DFT results

wurtzite GaN alloyed with In at 8.33% of the cation sites, (0001) film at +1% biaxial strain, one quasi-random Ga44In4N48 cell, single domain
functional: r²SCAN+rVV10
clamped-ion piezoelectric stress constant e33: -0.83 C m⁻²
e33, ionic part: 1.79 C m⁻²
clamped-ion elastic constant C33: 433 GPa

polar o-Hf₀.₅Zr₀.₅O₂ co-doped on the cation sublattice with Lu (3.12%) and Ta (3.12%), stress-free, one quasi-random Hf15Zr15LuTaO64 cell, single domain, axis 1 the long one and 3 along the polarization as counted from fluorite
functional: r²SCAN+rVV10
clamped-ion piezoelectric stress constant e33: 0.64 C m⁻²
e33, ionic part: -2.16 C m⁻²
clamped-ion elastic constant C33: 438 GPa

wurtzite Al₀.₆₇Sc₀.₃₃N doped with Ge (6.25% of cation sites), charge-compensated by cation vacancies (2.08% of cation sites), stress-free, one quasi-random Al28Sc16Ge3N48 cell, single domain
functional: r²SCAN+rVV10
clamped-ion piezoelectric stress constant e33: -0.51 C m⁻²
e33, ionic part: 3.03 C m⁻²
clamped-ion elastic constant C33: 369 GPa

Mg-Ta co-doped wurtzite AlN with 16.7% Mg and 8.33% Ta on the cation sites, (0001) film at -1% biaxial strain, one quasi-random Al36Mg8Ta4N48 cell, single domain
functional: r²SCAN+rVV10
clamped-ion piezoelectric stress constant e33: -0.50 C m⁻²
e33, ionic part: 2.08 C m⁻²
clamped-ion elastic constant C33: 445 GPa

wurtzite AlN alloyed with Y at 8.33% of the cation sites, (0001) film at -3% biaxial strain, one quasi-random Al44Y4N48 cell, single domain
functional: r²SCAN+rVV10
clamped-ion piezoelectric stress constant e33: -0.62 C m⁻²
e33, ionic part: 1.76 C m⁻²
clamped-ion elastic constant C33: 493 GPa

wurtzite GaN alloyed with Sc at 66.7% of the cation sites, stress-free, one quasi-random Sc32Ga16N48 cell, single domain
functional: r²SCAN+rVV10
clamped-ion piezoelectric stress constant e33: -0.27 C m⁻²
e33, ionic part: 5.33 C m⁻²
clamped-ion elastic constant C33: 304 GPa

polar orthorhombic (Pca21) HfO₂ with Mg on 3.12% of the cation sites and compensating vacancies on 1.56% of the O sites, (001) film at 0% biaxial strain, one quasi-random Hf31MgO63 cell, single domain, axis 1 the long one and 3 along the polarization as counted from fluorite
functional: r²SCAN+rVV10
clamped-ion piezoelectric stress constant e33: 0.58 C m⁻²
e33, ionic part: -1.83 C m⁻²
clamped-ion elastic constant C33: 448 GPa

wurtzite GaN with Sc on 50% of the cation sites, with the dopants filling adjacent basal planes in turn, stress-free, Ga24Sc24N48 cell, single domain
functional: r²SCAN+rVV10
clamped-ion piezoelectric stress constant e33: -0.93 C m⁻²
e33, ionic part: 2.14 C m⁻²
clamped-ion elastic constant C33: 330 GPa

cerium-doped Hf₀.₂₅Zr₀.₇₅O₂ in the polar Pca2_1 phase, Ce on 6.25% of cation sites, stress-free, one quasi-random Zr23Hf7Ce2O64 cell, single domain, axis 1 the long one and 3 along the polarization as counted from fluorite
functional: r²SCAN+rVV10
clamped-ion piezoelectric stress constant e33: 0.65 C m⁻²
e33, ionic part: -2.36 C m⁻²
clamped-ion elastic constant C33: 422 GPa

polar o-HfO₂ co-doped on the cation sublattice with Ca (6.25%) and Mo (6.25%), stress-free, one quasi-random Hf28Ca2Mo2O64 cell, single domain, axis 1 the long one and 3 along the polarization as counted from fluorite
functional: r²SCAN+rVV10
clamped-ion piezoelectric stress constant e33: 0.61 C m⁻²
e33, ionic part: -2.19 C m⁻²
clamped-ion elastic constant C33: 445 GPa

wurtzite GaN alloyed with B at 20.8% of the cation sites, stress-free, one quasi-random Ga38B10N48 cell, single domain
functional: r²SCAN+rVV10
remark: functionals disagree widely
clamped-ion piezoelectric stress constant e33: -0.88 C m⁻²
e33, ionic part: 0.96 C m⁻²

polar orthorhombic (Pca21) Hf0.5Zr0.5O2 with Ge on 6.25% of the cation sites, (001) film at +2% biaxial strain, one quasi-random Hf15Zr15Ge2O64 cell, single domain, axis 1 the long one and 3 along the polarization as counted from fluorite
functional: r²SCAN+rVV10
clamped-ion piezoelectric stress constant e33: 0.50 C m⁻²
e33, ionic part: -2.95 C m⁻²
clamped-ion elastic constant C33: 424 GPa

Na-Y co-doped wurtzite ZnO with 4.17% Na and 4.17% Y on the cation sites, stress-free, one quasi-random Zn44Na2Y2O48 cell, single domain
functional: r²SCAN+rVV10
clamped-ion piezoelectric stress constant e33: -0.63 C m⁻²
e33, ionic part: 2.19 C m⁻²
clamped-ion elastic constant C33: 291 GPa

Sr-Ge co-doped wurtzite AlN with 12.5% Sr and 12.5% Ge on the cation sites, stress-free, one quasi-random Al36Sr6Ge6N48 cell, single domain
functional: r²SCAN+rVV10
clamped-ion piezoelectric stress constant e33: -0.48 C m⁻²
e33, ionic part: 1.63 C m⁻²
clamped-ion elastic constant C33: 420 GPa

wurtzite polymorph of GaN, (0001) film at -2% biaxial strain, single domain
functional: r²SCAN+rVV10
clamped-ion piezoelectric stress constant e33: -0.93 C m⁻²
e33, ionic part: 1.52 C m⁻²
clamped-ion elastic constant C33: 504 GPa

polar orthorhombic (Pca21) HfO₂ with Sr on 3.12% of the cation sites and compensating vacancies on 1.56% of the O sites, (111) film at -3% biaxial strain, one quasi-random Hf31SrO63 cell, single domain, axis 1 the long one and 3 along the polarization as counted from fluorite
functional: r²SCAN+rVV10
clamped-ion piezoelectric stress constant e33: 0.57 C m⁻²
e33, ionic part: -2.83 C m⁻²
clamped-ion elastic constant C33: 475 GPa

Al–Si co-doped polar o-phase Hf₀.₅Zr₀.₅O₂ (Pca2_1) with Al on 12.5% and Si on 6.25% of cation sites, compensated by vacancies on 3.12% of O sites, stress-free, one quasi-random Hf13Zr13Al4Si2O62 cell, single domain, axis 1 the long one and 3 along the polarization as counted from fluorite
functional: r²SCAN+rVV10
remark: the polar phase is strongly distorted; functionals disagree widely
clamped-ion piezoelectric stress constant e33: 0.39 C m⁻²
e33, ionic part: -1.90 C m⁻²

polar orthorhombic (Pca21) Hf₀.₅Zr₀.₅O₂ with In on 18.8% of the cation sites and compensating vacancies on 4.69% of the O sites, stress-free, one quasi-random Hf13Zr13In6O61 cell, single domain, axis 1 the long one and 3 along the polarization as counted from fluorite
functional: r²SCAN+rVV10
remark: the polar phase is strongly distorted; a more distorted form of the stress-free polar phase is lower
clamped-ion piezoelectric stress constant e33: 0.41 C m⁻²
e33, ionic part: -0.85 C m⁻²
clamped-ion elastic constant C33: 420 GPa

Mg-Nb co-doped wurtzite GaN with 8.33% Mg and 4.17% Nb on the cation sites, stress-free, one quasi-random Ga42Mg4Nb2N48 cell, single domain
functional: r²SCAN+rVV10
clamped-ion piezoelectric stress constant e33: -0.86 C m⁻²
e33, ionic part: 1.80 C m⁻²
clamped-ion elastic constant C33: 436 GPa

wurtzite ZnO with Be on 25% of the cation sites, (0001) film at -2% biaxial strain, one quasi-random Zn36Be12O48 cell, single domain
functional: r²SCAN+rVV10
remark: linear only in small strains
clamped-ion piezoelectric stress constant e33: -0.70 C m⁻²
e33, ionic part: 1.30 C m⁻²
clamped-ion elastic constant C33: 384 GPa

wurtzite AlN alloyed with Lu at 33.3% of the cation sites, (0001) film at -2% biaxial strain, one quasi-random Al32Lu16N48 cell, single domain
functional: r²SCAN+rVV10
clamped-ion piezoelectric stress constant e33: -0.61 C m⁻²
e33, ionic part: 2.20 C m⁻²
clamped-ion elastic constant C33: 393 GPa

polar orthorhombic (Pca21) Hf₀.₇₅Zr₀.₂₅O₂ with La on 6.25% of the cation sites and compensating vacancies on 1.56% of the O sites, stress-free, one quasi-random Hf23Zr7La2O63 cell, single domain, axis 1 the long one and 3 along the polarization as counted from fluorite
functional: r²SCAN+rVV10
clamped-ion piezoelectric stress constant e33: 0.59 C m⁻²
e33, ionic part: -2.07 C m⁻²
clamped-ion elastic constant C33: 429 GPa

Ca-Si co-doped wurtzite AlN with 8.33% Ca and 8.33% Si on the cation sites, (0001) film at +2% biaxial strain, one quasi-random Al40Ca4Si4N48 cell, single domain
functional: r²SCAN+rVV10
clamped-ion piezoelectric stress constant e33: -0.34 C m⁻²
e33, ionic part: 2.25 C m⁻²
clamped-ion elastic constant C33: 417 GPa

wurtzite Al0.75Sc0.25N with In on 8.33% of the cation sites, stress-free, one quasi-random Al32Sc12In4N48 cell, single domain
functional: r²SCAN+rVV10
clamped-ion piezoelectric stress constant e33: -0.55 C m⁻²
e33, ionic part: 2.62 C m⁻²
clamped-ion elastic constant C33: 382 GPa

w-Al₀.₇₅Sc₀.₂₅N:(Zn,O) with Zn substituting 8.33% of cations and O substituting 8.33% of anions, stress-free, one quasi-random Al32Sc12Zn4N44O4 cell, single domain
functional: r²SCAN+rVV10
clamped-ion piezoelectric stress constant e33: -0.50 C m⁻²
e33, ionic part: 2.85 C m⁻²
clamped-ion elastic constant C33: 380 GPa

Pca2₁ HfO₂ with Zr on 75% of cation sites, the dopants filling neighbouring cation planes one after another along b, stress-free, Zr24Hf8O64 cell, single domain, axis 1 the long one and 3 along the polarization as counted from fluorite
functional: r²SCAN+rVV10
clamped-ion piezoelectric stress constant e33: 0.65 C m⁻²
e33, ionic part: -2.25 C m⁻²
clamped-ion elastic constant C33: 430 GPa

Zn-Hf co-doped wurtzite GaN with 4.17% Zn and 4.17% Hf on the cation sites, stress-free, one quasi-random Ga44Zn2Hf2N48 cell, single domain
functional: r²SCAN+rVV10
clamped-ion piezoelectric stress constant e33: -0.89 C m⁻²
e33, ionic part: 1.78 C m⁻²
clamped-ion elastic constant C33: 449 GPa

polar orthorhombic (Pca21) HfO₂ with Ca on 3.12% of the cation sites and compensating vacancies on 1.56% of the O sites, (111) film at +1% biaxial strain, one quasi-random Hf31CaO63 cell, single domain, axis 1 the long one and 3 along the polarization as counted from fluorite
functional: r²SCAN+rVV10
clamped-ion piezoelectric stress constant e33: 0.58 C m⁻²
e33, ionic part: -1.80 C m⁻²
clamped-ion elastic constant C33: 435 GPa

Ca-V co-doped wurtzite AlN with 8.33% Ca and 4.17% V on the cation sites, stress-free, one quasi-random Al42Ca4V2N48 cell, single domain
functional: r²SCAN+rVV10
clamped-ion piezoelectric stress constant e33: -0.49 C m⁻²
e33, ionic part: 2.07 C m⁻²
clamped-ion elastic constant C33: 425 GPa

Sr-Zr co-doped wurtzite AlN with 4.17% Sr and 4.17% Zr on the cation sites, stress-free, one quasi-random Al44Sr2Zr2N48 cell, single domain
functional: r²SCAN+rVV10
clamped-ion piezoelectric stress constant e33: -0.47 C m⁻²
e33, ionic part: 2.15 C m⁻²
clamped-ion elastic constant C33: 436 GPa

polar orthorhombic (Pca21) Hf₀.₅Zr₀.₅O₂ with Co on 6.25% of the cation sites and compensating vacancies on 3.12% of the O sites, stress-free, one quasi-random Hf15Zr15Co2O62 cell, single domain, axis 1 the long one and 3 along the polarization as counted from fluorite
functional: r²SCAN+rVV10
clamped-ion piezoelectric stress constant e33: 0.55 C m⁻²
e33, ionic part: -1.45 C m⁻²
clamped-ion elastic constant C33: 436 GPa

polar orthorhombic (Pca21) ZrO₂ with Pb on 3.12% of the cation sites and compensating vacancies on 1.56% of the O sites, stress-free, one quasi-random Zr31PbO63 cell, single domain, axis 1 the long one and 3 along the polarization as counted from fluorite
functional: r²SCAN+rVV10
clamped-ion piezoelectric stress constant e33: 0.65 C m⁻²
e33, ionic part: -2.21 C m⁻²
clamped-ion elastic constant C33: 409 GPa